Computed values

compound, case, method, remark, result
reaction HF + SiF3(CF3) → CHF3 + SiF4 in aqueous solution, "1 M undissociated species in pure water, implicit solvent only", LC-ωPBE-D3(BJ)/SMD//B3LYP-D4, checked against only a few measurements; the continuum hydrates HF too weakly, free energy of reaction ΔGr (T = 25 °C) -177.4 kJ/mol
reaction S(O)2(OH)(OOH) + SiH(SiH3)2(OSiH3) → H2SO4 + Si(OH)(SiH3)2(OSiH3) in aqueous solution, "1 M undissociated species in pure water, implicit solvent only", PBE0-D3(BJ)/SMD//B3LYP-D4, checked against only a few measurements, free energy of reaction ΔGr (T = 25 °C) -445.5 kJ/mol
reaction SiH(CH3)2(OSiH3) + H2O → SiH(OH)(CH3)2 + SiH3(OH) in aqueous solution, "1 M undissociated species in pure water, implicit solvent only", LC-ωPBE-D3(BJ)/SMD//B3LYP-D4, checked against only a few measurements, free energy of reaction ΔGr (T = 25 °C) 9.1 kJ/mol
reaction NH2OH + GeH(OH)(GeH3)2 → GeH(OH)(GeH3)(ONH2) + GeH4 in aqueous solution, "1 M undissociated species in pure water, implicit solvent only", ωB97M-V/SMD//B3LYP-D4, checked against only a few measurements, free energy of reaction ΔGr (T = 25 °C) -9.7 kJ/mol; electronic energy change of the reaction -5.0 kJ/mol
reaction Si(CH3)2(CH2Cl)(OSiH3) + H2O → Si(OH)(CH3)2(CH2Cl) + SiH3(OH) in aqueous solution, "1 M undissociated species in pure water, implicit solvent only", ωB97M-V/C-PCM//B3LYP-D4, checked against only a few measurements, free energy of reaction ΔGr (T = 25 °C) 7.9 kJ/mol
reaction Br2 + Al(OH)2(AsH2)(H2O) → AsH2Br + AlBr(OH)2(H2O) in aqueous solution, "1 M undissociated species in pure water, implicit solvent only", ωB97M-V/SMD//B3LYP-D4, checked against only a few measurements, free energy of reaction ΔGr (T = 25 °C) -267.2 kJ/mol; electronic energy change of the reaction -267.2 kJ/mol
aqueous reaction H3PO4 + H4O7Si4 (SMILES O[Si]12O[SiH]3O[SiH](O[SiH](O3)O1)O2) → H7O11PSi4 (SMILES O=P(O)(O)O[Si]1(O)O[SiH]2O[SiH](O)O[SiH](O2)O1), "1 M undissociated species in pure water, implicit solvent only", ωB97M-V/C-PCM//B3LYP-D4, checked against only a few measurements, free energy of reaction ΔGr (T = 25 °C) -51.7 kJ/mol
aqueous reaction NH2OH + H16OSi10 (SMILES O[Si]12[SiH2][SiH]3[SiH2][SiH]([SiH2][SiH]([SiH2]3)[SiH2]1)[SiH2]2) → H19NO2Si10 (SMILES NO[Si]1(O)[SiH2][SiH]2[SiH2][SiH]([SiH3])[SiH2][SiH]([SiH2]2)[SiH2]1), "1 M undissociated species in pure water, implicit solvent only", ωB97M-V/C-PCM//B3LYP-D4, checked against only a few measurements, free energy of reaction ΔGr (T = 25 °C) -48.7 kJ/mol
reaction HCl + Ge(OH)(GeH3)2(OGeH3) → GeH3(OH) + GeCl(OH)(GeH3)2 in aqueous solution, "1 M undissociated species in pure water, implicit solvent only", r²SCAN-D4/SMD//B3LYP-D4, checked against only a few measurements, free energy of reaction ΔGr (T = 25 °C) -53.0 kJ/mol
reaction Si(CH3)2(OSiH3)(CH2CH3) + HF → SiF(CH3)2(CH2CH3) + SiH3(OH) in aqueous solution, "1 M undissociated species in pure water, implicit solvent only", PBE0-D3(BJ)/SMD//B3LYP-D4, checked against only a few measurements; the continuum hydrates HF too weakly, free energy of reaction ΔGr (T = 25 °C) -32.9 kJ/mol
aqueous reaction H2O2 + H16GeOSi9 (SMILES O[Si]12[SiH2][SiH]3[SiH2][SiH]([SiH2][SiH]([SiH2]3)[GeH2]1)[SiH2]2) → H2O + H16GeO2Si9 (SMILES O[Si]12[O][GeH2][SiH]3[SiH2][SiH]([SiH2][SiH]([SiH2]3)[SiH2]1)[SiH2]2), "1 M undissociated species in pure water, implicit solvent only", ωB97M-V/SMD//B3LYP-D4, checked against only a few measurements, free energy of reaction ΔGr (T = 25 °C) -426.1 kJ/mol; electronic energy change of the reaction -442.0 kJ/mol
reaction S(O)2(OH)(OOH) + SiH2(OH)(SiH3) → H2SO4 + SiH2(OH)(OSiH3) in aqueous solution, "1 M undissociated species in pure water, implicit solvent only", ωB97M-V/C-PCM//B3LYP-D4, checked against only a few measurements, free energy of reaction ΔGr (T = 25 °C) -560.4 kJ/mol
reaction HOCl + GeH(SiH3)3 → HCl + Ge(OH)(SiH3)3 in aqueous solution, "1 M undissociated species in pure water, implicit solvent only", ωB97M-V/C-PCM//B3LYP-D4, checked against only a few measurements, free energy of reaction ΔGr (T = 25 °C) -252.3 kJ/mol
conversion of In(OH)2(NHInCl2(H2O))(H2O) into InCl2(OOH)(H2O) and In(OH)2(NH2)(H2O) by reaction with H2O2 in water, "1 M undissociated species in pure water, implicit solvent only", ωB97M-V/C-PCM//B3LYP-D4, checked against only a few measurements, free energy of reaction ΔGr (T = 25 °C) 22.3 kJ/mol
the aqueous reaction S(O)2(OH)(OOH) + Si2H6 → H2SO4 + SiH2(OH)(SiH3), "undissociated molecules at 1 mol/L in pure water, no explicit solvent", DLPNO-CCSD(T)/CBS//B3LYP-D4 plus ωB97M-V/SMD solvation, checked against only a few measurements, free energy of reaction ΔGr (T = 25 °C) -437.6 kJ/mol
the aqueous reaction H3PO4 + Sc(OH)2(NHScF(OH)(H2O))(H2O) → ScF(OH)(OP(O)(OH)2)(H2O) + Sc(OH)2(NH2)(H2O), "undissociated molecules at 1 mol/L in pure water, no explicit solvent", r²SCAN-D4/SMD//B3LYP-D4, checked against only a few measurements, free energy of reaction ΔGr (T = 25 °C) -98.4 kJ/mol
reaction SiH2F(SiH3) + S(O)2(OH)(OOH) → SiH2F(OSiH3) + H2SO4 in aqueous solution, "1 M undissociated species in pure water, implicit solvent only", ωB97M-V/C-PCM//B3LYP-D4, checked against only a few measurements, free energy of reaction ΔGr (T = 25 °C) -559.5 kJ/mol
reaction HOCl + GeH4 → HCl + GeH3(OH) in aqueous solution, "1 M undissociated species in pure water, implicit solvent only", ωB97M-V/C-PCM//B3LYP-D4, checked against only a few measurements, free energy of reaction ΔGr (T = 25 °C) -266.2 kJ/mol
the aqueous reaction H2O2 + Si(OH)3(Si(GeH3)(SiH3)2) → H2O + Si(OH)3(OSi(GeH3)(SiH3)2), "undissociated molecules at 1 mol/L in pure water, no explicit solvent", PBE0-D3(BJ)/SMD//B3LYP-D4, checked against only a few measurements, free energy of reaction ΔGr (T = 25 °C) -487.5 kJ/mol
reaction SiH2F(SiH3) + NH2OH → SiH2F(ONH2) + SiH4 in aqueous solution, "1 M undissociated species in pure water, implicit solvent only", PBE0-D3(BJ)/SMD//B3LYP-D4, checked against only a few measurements, free energy of reaction ΔGr (T = 25 °C) -85.6 kJ/mol
conversion of Ga(OH)2(NHGaCl2(H2O))(H2O) into Ga(OH)2(NH2)(H2O) and GaCl3(H2O) by reaction with HCl in water, "1 M undissociated species in pure water, implicit solvent only", PBE0-D3(BJ)/SMD//B3LYP-D4, checked against only a few measurements, free energy of reaction ΔGr (T = 25 °C) -56.4 kJ/mol
reaction SiH(CH3)3 + H2O2 → Si(OH)(CH3)3 + H2O in aqueous solution, "1 M undissociated species in pure water, implicit solvent only", ωB97M-V/SMD//B3LYP-D4, checked against only a few measurements, free energy of reaction ΔGr (T = 25 °C) -435.9 kJ/mol; electronic energy change of the reaction -452.0 kJ/mol
the aqueous reaction CH3C(O)OOH + H16GeO2Si9 (SMILES [OH][Ge]1([OH])[SiH]2[SiH2][SiH]3[SiH2][SiH]([SiH2]2)[SiH2][SiH]1[SiH2]3) → CH3COOH + H16GeO3Si9 (SMILES [OH][Ge]1([OH])[O][SiH]2[SiH2][SiH]3[SiH2][SiH]([SiH2]2)[SiH2][SiH]1[SiH2]3), "undissociated molecules at 1 mol/L in pure water, no explicit solvent", ωB97M-V/C-PCM//B3LYP-D4, checked against only a few measurements, free energy of reaction ΔGr (T = 25 °C) -432.6 kJ/mol
conversion of Sc(OH)2(NHScF2(H2O))(H2O) into Sc(OH)2(NH2)(H2O) and ScF3(H2O) by reaction with HF in water, "1 M undissociated species in pure water, implicit solvent only", LC-ωPBE-D3(BJ)/SMD//B3LYP-D4, checked against only a few measurements; the continuum hydrates HF too weakly, free energy of reaction ΔGr (T = 25 °C) -114.2 kJ/mol
the aqueous reaction SiF(OH)2(CH3) + NH2OH → CH4 + SiF(OH)2(ONH2), "undissociated molecules at 1 mol/L in pure water, no explicit solvent", ωB97M-V/C-PCM//B3LYP-D4, checked against only a few measurements, free energy of reaction ΔGr (T = 25 °C) -84.3 kJ/mol
the aqueous reaction HF + Si(OH)3(PH2) → SiF(OH)3 + PH3, "undissociated molecules at 1 mol/L in pure water, no explicit solvent", r²SCAN-D4/SMD//B3LYP-D4, checked against only a few measurements; the continuum hydrates HF too weakly, free energy of reaction ΔGr (T = 25 °C) -130.3 kJ/mol
aqueous reaction H2O + C6H8O3Si (SMILES O[Si](O)(O)c1ccccc1) → Si(OH)4 + C6H6 (SMILES c1ccccc1), "1 M undissociated species in pure water, implicit solvent only", r²SCAN-D4/SMD//B3LYP-D4, checked against only a few measurements, free energy of reaction ΔGr (T = 25 °C) -112.6 kJ/mol
aqueous-phase reaction between H2O and Si(OH)3(OSi(OSiH3)3) producing Si(OH)4 and Si(OH)(OSiH3)3, "1 M undissociated species in pure water, implicit solvent only", ωB97M-V/C-PCM//B3LYP-D4, checked against only a few measurements, free energy of reaction ΔGr (T = 25 °C) 3.4 kJ/mol
the aqueous reaction H3PO4 + Sn(OH)3(NHSnF3) → SnF3(OP(O)(OH)2) + Sn(OH)3(NH2), "undissociated molecules at 1 mol/L in pure water, no explicit solvent", LC-ωPBE-D3(BJ)/SMD//B3LYP-D4, checked against only a few measurements, free energy of reaction ΔGr (T = 25 °C) 12.6 kJ/mol
conversion of Ga(OH)2(NHGaCl2(H2O))(H2O) into GaCl2(OOH)(H2O) and Ga(OH)2(NH2)(H2O) by reaction with H2O2 in water, "1 M undissociated species in pure water, implicit solvent only", PBE0-D3(BJ)/SMD//B3LYP-D4, checked against only a few measurements, free energy of reaction ΔGr (T = 25 °C) 20.1 kJ/mol
reaction SiH(CH3)2(OSiH3) + HF → SiHF(CH3)2 + SiH3(OH) in aqueous solution, "1 M undissociated species in pure water, implicit solvent only", r²SCAN-D4/SMD//B3LYP-D4, checked against only a few measurements; the continuum hydrates HF too weakly, free energy of reaction ΔGr (T = 25 °C) -35.8 kJ/mol
"reaction H2O + [SiF3(SiH2BH3)]⁻ = SiF3(OH) + [SiH3(BH3)]⁻ (aqueous, as written)", "1 M undissociated species in pure water, implicit solvent only", DLPNO-CCSD(T)/CBS//B3LYP-D4 plus ωB97M-V/SMD solvation, checked against only a few measurements, free energy of reaction ΔGr (T = 25 °C) -96.4 kJ/mol